Simulation summary

Task: estimate the PBEsol result for BaLaTeS (C2/m).
Answer: B$_{0}$ 52 GPa

Q: What does PBEsol give for Al$_{6}$N$_{2}$P$_{2}$SbAs (P1)?
A: The B$_{0}$ is 94 GPa.